Calculated properties

Q: What does r²SCAN give for the (111) face of Mg2Mo3N8Ta2 (space group Cmcm)?
A: The surface formation energy is 2.43 J/m2.

Task: estimate the r²SCAN+rVV10 result for the (11-1) face of Br18Cs6InPb5 (space group P-1) (remark: perhaps lowered by a distortion).
Answer: surface formation energy 0.22 J/m2

Q: What does r²SCAN give for the (201) surface of UHf3C4 (space group Cmmm)?
A: The surface formation energy is 1.58 J/m2.

Q: What does GGA-PBEsol give for the (3-1-21) face of Ge4Mo3Ni (space group R3) (no spin)?
A: The surface formation energy is 1.79 J/m2.

Q: What does r²SCAN give for the (11-23) surface of SnTa4O11 (space group P6322)?
A: The surface formation energy is 1.05 J/m2.

Task: estimate the LDA result for the (001) face of matlockite-type BiBrO.
Answer: surface formation energy 0.10 J/m2

Task: estimate the r²SCAN result for the (114) face of HfNi3 (space group I4/mmm) (no spin).
Answer: surface formation energy 2.26 J/m2

Q: What does r²SCAN+rVV10 give for the (10-15) face of BaSb2Te4 (space group P6_3mc) (remark: may be polar)?
A: The surface formation energy is 0.42 J/m2.